At the transition-state theory on r²SCAN+rVV10 level, the reaction O-H* + Ru(dmpd)2 → O-Ru(dmpd)* + Hdmpd (Ru(dmpd)2 = bis(2,4-dimethylpentadienyl)ruthenium) on OH- and NH-terminated β-Si3N4(0001) (6.0 OH/nm², 6.0 NH/nm²) (1.50 nm² periodic slab, gas held at 10 Pa) (remark: this method missed its lab check on sticking probabilities; a lower path may exist; the saddle may be that of another motion; the slab has a lower form) shows an Arrhenius E_a of the reaction from the adsorbed state at 250 °C of 1.04 eV, a log10 A (s⁻¹), reaction from the adsorbed state, 250 °C of 12.9, a log10 of the first-order rate constant for reaction of the adsorbed species, in s⁻¹, at 250 °C of 2.9, a log10(k_−1/s⁻¹) for the reverse step at 250 °C of 8.1 and a log10 of the reaction probability per impingement at T = 250 °C of -7.6. According to detailed balance with unit sticking on r²SCAN+rVV10//rev-vdW-DF2, WF6(ads) on W(110) (remark: the same calculation in rev-vdW-DF2 missed its lab check on binding energies; an adsorbed state has a lower form, perhaps behind a barrier; some starts fell apart, so it may be short-lived) has a log10 k_des (s⁻¹) at 200 °C of -1.5, a log10 k_des (s⁻¹) at 300 °C of 1.4 and a log10 k_des (s⁻¹) at 400 °C of 3.4. At the r2SCAN meta-GGA level, an interstitial H atom complexed with N replacing Se in 2H-WSe2 (2H polytype, experimental lattice constants, charge state 0) shows a W Bader charge (mean of 3 atoms, 2.4 Å from defect centre) of 1.26 e, a Se Bader charge (mean of 6 atoms, 3.2 Å from defect centre) of -0.56 e, a QTAIM charge of a single Se atom 3.3 Å away from the defect centre of -0.53 e, a Se Bader charge (mean of 3 atoms, 3.8 Å from defect centre) of -0.56 e and a QTAIM charge of a single W atom 4.1 Å away from the defect centre of 1.10 e. According to ωB97X-D3(BJ), the transition structure for formation of Ti(C2H5)Br3 and Zn(C2H5)Br via gas-phase ligand exchange of TiBr4 with Zn(C2H5)2 (along the singlet reaction coordinate) has a d(Ti–Br) of the breaking bond of 2.50 Å, a Ti-Br Mayer bond order (breaking bond) of 0.82, a d(Zn–C) of the breaking bond of 2.27 Å, a Zn-C Mayer bond order (breaking bond) of 0.33, a r(Ti–C) for the bond being formed of 2.17 Å and a Ti–C Mayer bond order (forming bond) of 0.82. At the HISS level, C replacing N in w-AlN (total magnetization (μB): 1 for q = +4, 0 for q = +3) (remark: it has rearranged away from the named sites; one charge is never the lowest (negative U); an unsure charge correction; such values missed their lab check) shows a 0 K emission peak width (FWHM) for capture of a CBM electron by the +4 charge state of 0.58 eV. At the rev-vdW-DF2 level, the CH3C(O)NCH2 + O → CH3C(O)NCH + OH reaction with all species adsorbed on Ir(111) (remark: this method missed its lab check) shows a reaction barrier referenced to the separately adsorbed reactants of 1.41 eV. According to r²SCAN-D4//ωB97X-D3(BJ), the gas-phase dissociation SnCl3(StBu) → SnCl2(StBu) + Cl (remark: not checked against measurements) has a bond cleavage energy at 0 K of 3.51 eV. According to r²SCAN+rVV10, H2Se adsorbed on bare TiN(100) (coverage 0.86 per nm², intact) (remark: this method missed its lab check; the program warned about an electronic state) has an energy of adsorption, negative when adsorption is favorable of -0.57 eV. At the PBE0-D3(BJ)//ωB97X-D3(BJ) level, gaseous TiI3 (name: titanium triiodide) shows a vertical IP of 8.37 eV. At the RPBE level, an oxygen vacancy near the a-Al2O3/β-Ga2O3(-201) interface (6.0 Å into the β-Ga2O3 from interface 1, total charge 0, reaction: the O vacancy + H2 → 2 H on its cations) (remark: one path at one site in one model; not checked against measurements) shows a reverse energy barrier of 1.54 eV. According to LAK with a full core hole on r²SCAN geometries, an O atom (neighbours Zn at 1.95 Å (which has 4 O), In at 2.08 Å (5 O), Ga at 2.15 Å (5 O), Zn at 2.18 Å (5 O)) in amorphous phase of In-Ga-Zn-O with 2:1:2 cation stoichiometry (quenched sample no. 2, free of defects, convolved with a 1 eV broadening function, energies calibrated on the observed peak of ZnO) (remark: such values missed their lab check; a learned potential made the glass) has an O K-edge XANES onset energy at σ = 0.25 Mb of 531.24 eV, an O K-edge XAS intensity-weighted average energy (IWAE, 528–548 eV) of 538.56 eV, an energy position of peak 1 of 4 in the O K-edge X-ray absorption near-edge structure of 534.8 eV, an O K-edge photoabsorption peak location (no. 2 of 4) of 537.1 eV, an oxygen K-edge NEXAFS peak position (3rd peak out of 4) of 540.4 eV and a position of the 4th of 4 absorption peaks at the O K edge of 545.3 eV. At the rev-vdW-DF2 level, CHCHCH adsorbed on Rh(211) (remark: this method missed its lab check) shows a ΔE_form (ref. CH4(g) and H2(g)) of 2.35 eV. At the r²SCAN on r²SCAN+rVV10 geometries level, the reaction In-O + HF → In-F + H-O of one molecule with one In-O bond in a-In2O3 (for cleavage of one 2.05 Å bond chosen for its low final-state energy, with attack on In bound to 5 O and the leaving O bridging 3 In at 100° and 141° to the cleaved bond) (remark: the same calculation in r2SCAN+rVV10 missed its lab check on reaction energies; a learned potential made the glass; other bonds change too; the search is unsure in glasses with a metal; the molecule falls apart with no barrier; the attacked bond doesn't fully break) shows a net reaction energy E_rxn (reference: molecule in vacuum and empty glass matrix, negative values favorable) of -1.23 eV. According to ωB97M-V//r²SCAN+rVV10, the reaction O-H* + Ru(tmm)(CO)3 → O-Ru(CO)3(tmm·H)* (Ru(tmm)(CO)3 = tricarbonyl(trimethylenemethane)ruthenium) at a full inhibitor layer of trimethoxy(phenyl)silane (bound by SiPh(OMe)3 + H* → SiC8H11O2* + CH4O; 2.1 per nm²), less one molecule per cell, on a-SiO2 with an OH site density of 4.1 sites/nm² (1.45 nm² periodic slab model) (remark: not checked against measurements; one patch of a glass that a learned potential made; the reference layer relaxed to a lower form; the slab has a lower form) has a reaction energy to the adsorbed products, relative to the separated reactants of -0.78 eV. At the r²SCAN + Boltzmann transport with electron-phonon scattering level, tetragonal WNi4 (I4/m) (remark: this method missed its lab check on Hall coefficients for a constant mean free path) shows a low-field Hall coefficient R_0 for H ∥ a at T = 295 K of 2.07 ×10⁻¹⁰ m³/C, a weak-field ordinary Hall constant at 295 K for a c-axis field (positive if hole-like) of 0.796 ×10⁻¹⁰ m³/C, a directionally averaged low-field Hall coefficient R_0 at T = 295 K of 1.65 ×10⁻¹⁰ m³/C and a phonon-limited μ_H at 295 K (from directional averages) of 6.4 cm² V⁻¹ s⁻¹. According to r²SCAN+rVV10//rev-vdW-DF2, the reaction CCHCH2CCCHCHC* → CCH2CHC* + CCHCHC* on Ru(0001) (remark: not checked against measurements) has a ΔE_rxn (species adsorbed separately) of -0.59 eV.